compound & space group & method & surface energy [J/m²] \\
\hline
(201) TiW2Ge6 surface & C222 & r²SCAN & 1.21 \\
(103) Tc2Al surface & I4/mmm & r²SCAN & 2.81 \\
(001) PrAuTe2 surface & Pbcm & r2SCAN+rVV10 & 0.69 \\
(112) Y5Cd4Al surface & P4/mmm & r²SCAN & 1.19 \\